gaseous MnCl3, name: manganese trichloride by ωB97X-D3(BJ) => shortest central atom–ligand distance d(Mn–Cl) 2.114 angstrom, longest Mn–Cl distance from the central atom to a ligand 2.132 angstrom, minimum Cl-Mn-Cl angle 108 degrees, largest angle subtended at Mn by two Cl atoms 145 degrees